Calculated properties

r2SCAN run on MgIrAl2 (space group Cmcm) finished: Vzz at the Ir nucleus = -3.49 ×10²¹ V/m², EFG asymmetry parameter η at the Ir site = 0.83
r2SCAN run on HfAuZn2 (space group Cmcm) finished: Vzz at the Hf nucleus = -7.87 ×10²¹ V/m², Hf quadrupolar coupling constant CQ (absolute value) = 642 MHz, highest NQR transition frequency for Hf = 126 MHz, Vzz at the Au nucleus = 13.1 ×10²¹ V/m², EFG asymmetry parameter η at the Au site = 0.75
r2SCAN run on monoclinic Ca8Rh2Pt (space group Cm) finished: Vzz at the Pt nucleus = 9.12 ×10²¹ V/m², EFG asymmetry parameter η at the Pt site = 0.53
r2SCAN run on orthorhombic Hf4IrPt3 (space group Pmm2) finished: Vzz at the Ir nucleus = 26.7 ×10²¹ V/m², EFG asymmetry parameter η at the Ir site = 0.24, Ir quadrupolar coupling constant CQ (absolute value) = 528 MHz, highest NQR transition frequency for Ir = 266 MHz
r2SCAN run on HgThV2O8 (space group I-4m2) finished: Vzz at the Hg nucleus = 10.2 ×10²¹ V/m², EFG asymmetry parameter η at the Hg site = 0.00, Hg quadrupolar coupling constant CQ (absolute value) = 95.0 MHz, highest NQR transition frequency for Hg = 47.5 MHz
r2SCAN+U run on GdCrIrO6 (space group P-31c) finished: Vzz at the Ir nucleus = 6.98 ×10²¹ V/m², EFG asymmetry parameter η at the Ir site = 0.00, Ir quadrupolar coupling constant CQ (absolute value) = 138 MHz, highest NQR transition frequency for Ir = 68.9 MHz
r2SCAN run on Mg2Ir3Sn (space group R-3m) finished: Vzz at the Ir nucleus = -29.4 ×10²¹ V/m², EFG asymmetry parameter η at the Ir site = 0.06
r2SCAN+rVV10 run on triclinic C6H18CoHgN4Sb2Se5 (space group P-1) finished: Vzz at the Hg nucleus = 22.7 ×10²¹ V/m², EFG asymmetry parameter η at the Hg site = 0.57, Hg quadrupolar coupling constant CQ (absolute value) = 212 MHz, highest NQR transition frequency for Hg = 112 MHz
r2SCAN run on BaLa (space group P4/nmm) finished: Vzz at the Ba nucleus = -3.09 ×10²¹ V/m², Ba quadrupolar coupling constant CQ (absolute value) = 17.6 MHz, highest NQR transition frequency for Ba = 8.80 MHz, Vzz at the La nucleus = 5.83 ×10²¹ V/m², La quadrupolar coupling constant CQ (absolute value) = 29.0 MHz, highest NQR transition frequency for La = 6.22 MHz
r2SCAN run on orthorhombic AgAu4Zn8 (space group Pmm2) finished: Vzz at the Ag nucleus = 2.92 ×10²¹ V/m²
r2SCAN run on orthorhombic La2IrZn5 (space group Cmcm) finished: Vzz at the Ir nucleus = 29.4 ×10²¹ V/m², EFG asymmetry parameter η at the Ir site = 0.05, Ir quadrupolar coupling constant CQ (absolute value) = 579 MHz, highest NQR transition frequency for Ir = 290 MHz
r2SCAN run on trigonal CaPdPt2Si2 (space group P-3m1) finished: Vzz at the Pt nucleus = 8.33 ×10²¹ V/m², EFG asymmetry parameter η at the Pt site = 0.00
r2SCAN+rVV10 run on monoclinic AuSe2O5 (space group C2/c) finished: Vzz at the Au nucleus = 20.1 ×10²¹ V/m², EFG asymmetry parameter η at the Au site = 0.12, Au quadrupolar coupling constant CQ (absolute value) = 265 MHz, highest NQR transition frequency for Au = 133 MHz
r2SCAN run on orthorhombic SrMgPt (space group Pnma) finished: Vzz at the Pt nucleus = -13.7 ×10²¹ V/m², EFG asymmetry parameter η at the Pt site = 0.69
r2SCAN run on Fe4IrGa (space group P4/mmm) finished: Vzz at the Ir nucleus = -6.44 ×10²¹ V/m², EFG asymmetry parameter η at the Ir site = 0.00, Ir quadrupolar coupling constant CQ (absolute value) = 127 MHz, highest NQR transition frequency for Ir = 63.5 MHz
r2SCAN run on rhombohedral Ir2CuSn4 (space group R-3m) finished: Vzz at the Ir nucleus = -11.8 ×10²¹ V/m², EFG asymmetry parameter η at the Ir site = 0.00, Ir quadrupolar coupling constant CQ (absolute value) = 233 MHz, highest NQR transition frequency for Ir = 116 MHz